- tetragonal bismuth oxyselenide (space group I4/mmm), Zn substituting for Bi, 1/10 substitution: PBEsol+D3 (remark: doubtful: it includes the strain energy of another functional's geometry) substitution energy 1.0 eV
- tetragonal CaFeB (calcium iron boride) (space group P4/nmm), neutral Ca-site vacancy, supercell size: 24 atoms: r2SCAN mean outward shift of the defect site's first shell of neighbours 0.002 Å, largest shift of a host atom 0.043 Å
- hexagonal VNi6Ge6 (vanadium nickel germanide) (space group P6/mmm), (10-11) face, 7.5 Å thick layer: r²SCAN+rVV10 work function 4.9 eV
- Al8Ge (space group I4/mmm), neutral Al vacancy (next to 10 Al and 2 Ge), 27-atom cell: r2SCAN mean outward shift of the defect site's first shell of neighbours -0.031 Å, largest shift of a host atom 0.078 Å
- Ti6NbBi (space group Amm2), neutral Ti vacancy (site 2 of 4), 32-atom cell, from the pure elements: PBEsol formation energy 1.4 eV
- CaMg11Pd (space group C2/m), Cd substituting for Mg (next to 10 Mg), 4.55% Cd: AM05 density of states within about 0.4 eV of the Fermi level 0.479 states/eV per atom
- hexagonal Fe6SiGe2 (space group P-62m), (10-10) face, 16.7 Å thick layer: r2SCAN work function 4.6 eV
- rhombohedral Ir-Zn compound Ir3Zn2 (space group R-3m), (10-11) face, 4.7 Å thick layer: HSE06 work function 4.9 eV
- RhAg3Zn4 (space group P4/mmm), neutral Zn vacancy (next to 8 Ag and 6 Zn), 32-atom cell: PBEsol density of states within about 0.4 eV of the Fermi level 0.270 states/eV per atom
- monoclinic CdZn2Se3 (cadmium zinc selenide) (space group P21/m), two-dimensional (2D) nanosheet, 2L: optPBE-vdW electron affinity 4.4 eV
- LaScZn2 (space group P4/mmm), (110) surface, 7.3 Å film: HSE12s (remark: doubtful: it includes the strain energy of another functional's geometry) surface energy 1.0 J/m2
- trigonal Li2UN2 (lithium uranium nitride) (space group P-3m1): HSEsol magnetic moment 0.4 μB/atom
- Y2SnC (space group P63/mmc): PET-OMat-S (machine-learned potential) (remark: without LO-TO splitting) highest zone-center phonon 456 cm-1
- orthorhombic molybdenum(III) bromide (space group Pmmn): rVV10 largest spin moment on one atom 1.767 μB
- monoclinic Sc3ZrO (scandium zirconium oxide) (space group Cm), neutral Zr-site vacancy (12-fold site), supercell size: 30 atoms: MVS density of states within about 0.4 eV of the Fermi level 0.914 states/eV per atom
- rhombohedral RbYIn2I6 (rubidium yttrium indium iodide) (space group R3), neutral In-site vacancy (site 2 of 2), supercell size: 30 atoms: r²SCANh theoretical widest gap near the Fermi level 2.186 eV, theoretical gap between filled and empty levels 0.785 eV, net spin moment of the cell 1 μB, largest spin moment on one atom 0.333 μB
- tetragonal Zr-Ta-Rh compound Zr2Ta2Rh (space group I4/mmm), (110) face, 7.0 Å thick layer: PBEsol surface energy 2.2 J/m2
- tetragonal ordered Ga0.2Al0.8N (space group I-4): PBEsol lowest optical phonon at the zone centre (negative if imaginary) 246.0 cm⁻¹, mean electronic relative permittivity 4.840, long-wavelength refractive index (mean over directions) 2.200, birefringence (extraordinary less ordinary index) -0.001
- hexagonal Sc-Ni-Ga compound ScNi3Ga2 (space group P63/mmc), (10-10) face, 3.5 Å thick layer: r²SCAN+rVV10 surface energy 2.1 J/m2
- rhombohedral Pt-Ag compound Pt2Ag3 (space group R-3m), (10-11) face, 7.2 Å thick layer: r²SCAN+SOC density of states within about 0.2 eV of the Fermi level 0.515 states/eV per atom
- tetragonal YRu2GeP (space group I4mm): rev-vdW-DF2 density of states within about 0.4 eV of the Fermi level 0.381 states/eV per atom
- monoclinic Si6C5Ge (space group Pm), neutral C-site vacancy (site 4 of 5), pure-element reservoirs, 24-atom supercell: SevenNet-l3i5 (machine-learned potential) formation energy 2.5 eV
- monoclinic Co4AsP3S4 (space group Cm): PET-OMat-S (machine-learned potential) bulk modulus 141 GPa
- orthorhombic ordered Hg0.5Zn0.5S (space group Pna21), (010) face, 4.0 Å thick layer: r²SCAN+SOC (remark: doubtful: it includes the strain energy of another functional's geometry) surface energy 0.3 J/m2